Computed values

Mg2HgAs2 (Ibca), (110) surface by DFT (r2SCAN) → surface energy σ 0.51 J m-2